Calculated properties

CdGaAsS (I212121); HSE06, with r2SCAN's spin-orbit correction; theoretical photodiode band gap: 1.42 eV
CsZnInAs2 (Pnma), wavelength: 850, thickness: 1500, diameter: 30, bias: 3, gap: HSE06, bands: hse06; HSE06, with r2SCAN's spin-orbit correction; theoretical photodiode band gap: 0.72 eV
ordered Mg<sub>0.5</sub>Zn<sub>0.5</sub>GeAs<sub>2</sub> (Pc, monoclinic); HSE06, with r2SCAN's spin-orbit correction; theoretical photodiode band gap: 1.21 eV
Bi2ZrO4F2 (Aea2); HSE06, with r2SCAN's spin-orbit correction; theoretical photodiode band gap: 3.78 eV
HfSnO<sub>4</sub> (P2/c, monoclinic), wavelength: 193, thickness: 2000, diameter: 80, bias: 5, gap: HSE06, bands: semilocal; HSE06, with r2SCAN's spin-orbit correction; theoretical photodiode band gap: 5.21 eV
BaCd<sub>4</sub>S<sub>5</sub> (P-4m2, tetragonal), wavelength: 355, thickness: 2000, diameter: 80, bias: 5, gap: HSE06, bands: semilocal; HSE06, with r2SCAN's spin-orbit correction; theoretical photodiode band gap: 2.45 eV
SrGe<sub>2</sub>O<sub>5</sub> (Pbam, orthorhombic), wavelength: 266, thickness: 1000, diameter: 30, bias: 2, gap: HSE06, bands: semilocal; HSE06, with r2SCAN's spin-orbit correction; theoretical photodiode band gap: 4.22 eV
high-pressure delta-V<sub>2</sub>O<sub>5</sub>, wavelength: 248, thickness: 2000, diameter: 80, bias: 5, gap: HSE06, bands: semilocal; HSE06, without spin-orbit coupling; theoretical photodiode band gap: 2.64 eV
ordered Hg<sub>0.5</sub>Cd<sub>0.5</sub>CO<sub>3</sub> (R-3, rhombohedral), wavelength: 248, thickness: 2000, diameter: 50, bias: 3, gap: HSE06, bands: semilocal; HSE06, with r2SCAN's spin-orbit correction; theoretical photodiode band gap: 3.33 eV
PbGa2O5 (C2/c), wavelength: 355, thickness: 2000, diameter: 80, bias: 5, gap: HSE06, bands: semilocal, shift: 0.54; HSE06, with r2SCAN's spin-orbit correction and a shift set by hand (remark: with an input set by hand); theoretical photodiode band gap: 2.95 eV
CaO, wavelength: 193, thickness: 2000, diameter: 50, bias: 3, gap: HSE06, bands: semilocal; HSE06, without spin-orbit coupling; theoretical photodiode band gap: 5.31 eV
LaGaSnO<sub>5</sub> (Pbam, orthorhombic), wavelength: 193, thickness: 1200, diameter: 40, bias: 3, gap: HSE06, bands: semilocal; HSE06, with r2SCAN's spin-orbit correction; theoretical photodiode band gap: 4.36 eV